Simulation summary

DFT-r2SCAN gives an In atom (bonded to 6 O; 3.70 Å from the defect) at an O vacancy holding one H (charge +1; as H on metal; the missing O was bonded to 1 In, 1 Ga and 2 Zn; nearest metals Ga at 1.9 Å, In at 2.3 Å, Zn at 2.6 Å, Zn at 3.1 Å and In at 3.6 Å) in a-InGaZnO₄ (remark: such values missed their lab check, which had only other elements; a learned potential made the glass; includes a lasting rearrangement of the glass) a ¹¹⁵In NMR quadrupolar coupling parameter C_Q of -144 MHz and an asymmetry parameter η of the electric field gradient tensor of 0.72.